DFT results

formula, symmetry, system, functional, remark, substitutional energy [eV]
LaB6, Pm-3m, "Hf(La) defect, 1 out of 4", PET-OMAD-S (machine-learned potential), -, 2.1
Mg2TiGeO6, R3, "Bi(Mg) defect (site 1 of 2), 1 out of 8", PBE, -, 5.8
MgCuP, Pnma, "Cd(Cu) defect, 1 out of 8", PET-OMat-S (machine-learned potential), -, 1.4
SrCuO2, Cmcm, "Ba(Sr) defect, 1 out of 8", r²SCAN, doubtful: it includes the strain energy of another functional's geometry, 0.5
ordered W0.5Mo0.5S0.25Se1.75, Pm, "P(Se) defect (site 5 of 7), 1 out of 14", r²SCAN+D3(BJ), -, 1.3
ordered Ge1.5Si1.5C, P3m1, "Al(Ge) defect (next to 1 Ge and 3 Si), 1 out of 12", PBE, -, 0.4
Ta3Ga2, P4/mbm, "Pb(Ga) defect, 1 out of 12", PBEsol, doubtful: it includes the strain energy of another functional's geometry, 2.8
PbMgSSe, R3m, "Au(Pb) defect, 1 out of 7", PBEsol, -, 1.9
Cu2HgSiSe4, I-4, "Ga substituting for Si, 1 in 4", rVV10, doubtful: it includes the strain energy of another functional's geometry, -0.5
GeBi2S2Te2, -, "Se substituting for S (6-fold site) in a sheet, 1 in 8", PBEsol, -, 0.1
ordered Sn0.75Si0.25O2, Cmmm, "Cl(O) defect (next to 1 Si and 2 Sn), 1 out of 16", LDA, doubtful: it includes the strain energy of another functional's geometry, 4.5
Al6P5N, P31m, "C(P) defect (site 1 of 2), 1 out of 15", PBE, doubtful: it includes the strain energy of another functional's geometry, 2.2